Simulation summary

When Sr2H2Te (I4/mmm) is calculated with HSE, the formation energy is -1.14 eV/atom. We ran r²SCAN on the CaRhSn2 (041) surface (Cmcm) and found that its work function is 3.68 eV. We ran r2SCAN+D4 on the Bi2TeSe6 (11-1) surface (C2/m) (remark: perhaps lowered by a distortion) and found that its surface energy is 0.14 J/m2. We ran r²SCAN on Hf2MoPd (Fm-3m) and found that its shear modulus is 77 GPa and its Young's modulus is 201 GPa. We ran the RPA on formation and cohesion (on r2SCAN's orbitals) on BaBe2N2 (I4/mcm) and found that its formation energy by the RPA is -1.13 eV per atom and its cohesive energy by the RPA is 4.67 eV per atom. We ran r²SCAN on Cu5Au4Al (P-1) and found that its shear modulus is 36 GPa and its Young's modulus is 99 GPa. We ran r2SCAN+rVV10 on the (101) surface of Ta4Ga2N (Pbam) and found that its surface energy is 2.70 J/m2. We ran r²SCAN on a neutral Se vacancy in Si2Se (Cmcm) and found that its change of the net moment by a vacancy is 0.19 μB. When Ag2HgSI2 (Cmc21) is calculated with the study of doping limits (r2SCAN+rVV10, against HSE06's band edges), the n-type doping limit below the conduction-band bottom is 0.95 eV, the p-type doping limit above the valence-band top is 0.46 eV and the lower doping limit is 0.46 eV. We ran r²SCAN on KTi3NbO9 (Pmn21) and found that its formation energy is -3.12 eV/atom. We ran HSE on Tl6PbI8 (Fm-3m) and found that its computed least direct gap is 2.66 eV and its computed band gap with spin-orbit coupling is 2.28 eV. When LaSi3N5 (P212121) is calculated with r²SCAN, the electronic permittivity by r2SCAN is 4.98. When the Sr2AgGe3 (110) surface (Fmmm) is calculated with r²SCAN, the surface energy is 0.78 J/m2. When ε-Cu15Si4 is calculated with r²SCAN, the bulk modulus is 164 GPa. When Zr2PTe (R3m) is calculated with r²SCAN, the bulk modulus is 108 GPa. We ran r²SCAN on Sc2CS (R-3m) and found that its shear modulus is 98 GPa and its Young's modulus is 236 GPa.